First-principles data

| Crystal | Space group | Functional | Remark | Formation enthalpy [eV/atom] |
|---|---|---|---|---|
| Sr5CaAg4In2 | C2/m | HSE06 hybrid DFT | - | -0.3 |
| SrCaSc2N2O2 | Pm | N12 | - | -2.0 |
| Li2TeF6 | P-31m | rSCAN | doubtful: it includes the strain energy of another functional's geometry | -2.6 |
| In2SbGaAlAs5 | Cm | MACE-MPA-0 (machine-learned potential) | - | -0.2 |
| Zn2HgSeTe2 | Cm | AM05 | doubtful: it includes the strain energy of another functional's geometry | -0.4 |
| Zn2N | Pnnm | BLYP | doubtful: it includes the strain energy of another functional's geometry | 0.4 |
| SrCa | R-3m | DFT-LDA | - | 0.0 |
| In3AlN4 | P-43m | DFT (PBEsol) | - | -0.3 |
| YIn5Bi2O14 | C2/m | DFT (PBEsol) | - | -1.6 |
| MgCd3SeTe3 | P3m1 | LAK | - | -0.7 |
| TaIr5 | C2/m | r2SCAN+rVV10 | - | -0.4 |
| GaAlPSb | P3m1 | DFT-LDA | doubtful: it includes the strain energy of another functional's geometry | -0.3 |
| Ni2PdZn3 | P4/mmm | DFT (PBEsol) | - | -0.4 |
| AuCu2Ag | Pmmm | r2SCAN+rVV10 | doubtful: it includes the strain energy of another functional's geometry | 0.0 |
| MgZrPdGa | F-43m | MS2 | - | -0.6 |
| BeCd3Se4 | I-42m | r2SCAN meta-GGA | - | -0.8 |
| Ta2CdC | P63/mmc | PET-MAD-S 1.6 (machine-learned potential) | - | -0.4 |
| Ti2MnIr2CuGa2 | P-4m2 | DFT (PBEsol) | - | -0.6 |
| Rb5TlC2O6F2 | Pm | SevenNet-l3i5 (machine-learned potential) | - | -1.9 |
| BeCa3O4 | I-42m | MACE-MPA-0 (machine-learned potential) | doubtful: it relaxed to a cell whose proportions differ from the given one's by over 8% | -2.7 |
| Ti3AgN | P63/mmc | DFT (PBEsol) | - | -0.8 |
| In2Al3N4Sb | R3m | r2SCAN meta-GGA | - | -0.4 |
| W2O2I7Br | P1 | rVV10 | - | -1.0 |
| Cs2AuBi | Cmcm | HSE06 hybrid DFT | - | -0.5 |